r2SCAN meta-GGA gives the 24 Ga atoms in amorphous InGaZnO4 (cooled at 3 K/ps) (defect-free, quenched sample 4) (remark: not checked against measurements; a learned potential made the glass) a site-to-site standard deviation of the initial-state gallium 1s core-level shift of 0.23 eV, a most negative Ga 1s core-level binding-energy shift from the average (initial-state approximation) of -0.66 eV and a maximum initial-state Ga 1s CLS (site BE minus the atoms' mean BE) of 0.41 eV.